{"formula": "O vacancy with 2 N in place of 2 O beside it near the interface of orthorhombic Hf0.5Zr0.5O2(100) on amorphous SiO2", "case": "within orthorhombic-phase Hf0.5Zr0.5O2 at a distance of 0.3 Å from interface 1", "xc": "HSE06 hybrid DFT", "remark": "one site in one model; a metastable level; this method missed its lab check", "thermodynamic transition level (-1/-2) with respect to the valence band maximum of orthorhombic Hf0.5Zr0.5O2 [eV]": 3.70}
{"formula": "an O vacancy with 2 N in place of 2 O beside it near the interface of orthorhombic Hf0.5Zr0.5O2(100) on amorphous Al2O3", "case": "0.0 Å into the amorphous Al2O3 from interface 1", "xc": "HSE06 hybrid DFT", "remark": "one site in one model; the glass itself may hold the carrier; the defect moves or rebonds away from this site; includes a wider rearrangement of the stack; this method missed its lab check", "thermodynamic transition level (0/-1) with respect to the valence band maximum of orthorhombic Hf0.5Zr0.5O2 [eV]": 4.86, "thermodynamic transition level (-1/-2) with respect to the valence band maximum of orthorhombic Hf0.5Zr0.5O2 [eV]": 4.96}